| Formula | Symmetry | Method | Average Bader charge of Na [e] | Average Bader charge of Li [e] | Average Bader charge of U [e] | Average Bader charge of Se [e] |
|---|---|---|---|---|---|---|
| ordered Na₀.₅Li₁.₅USe₃ | #12 | r2SCAN meta-GGA | 0.85 | 0.91 | 1.96 | -1.25 |